DFT results

Compound, Symmetry, System, Theory, Result
Pr3CCl5, "C2/c, No. 15", -, r²SCAN+rVV10 shifted to the HSE06 gap, 589 nm refractive index along an indicatrix axis inclined at 34° to a 2.20; refractive index nb at 589 nm 2.30; refractive index at 589 nm at 27° to the c axis 2.33
Eu2ScSbO6, "Fm-3m, No. 225", 121Sb Mössbauer effect, r2SCAN, "δIS (Sb, rel. to InSb) 8.89 mm/s; Sb Mössbauer quadrupole coupling constant e²qQ 0.00 mm/s"
Ag2GeO4, Fddd, -, r²SCAN shifted to the HSE06 gap, calculated absorption onset relative to the band gap 0.00 eV; optical absorption edge at 10 μm⁻¹ (direct transitions only) 1.94 eV; direct absorption coefficient at 589 nm 94 per μm; limiting efficiency of a 0.5-micrometre-thick solar cell based on the direct absorption spectrum 31.1 %
CsCrF4, "P-62m, No. 189", -, r²SCAN+U, abs(CQ) for Cr 14.2 MHz; position of the highest-frequency peak in the chromium NQR spectrum 7.08 MHz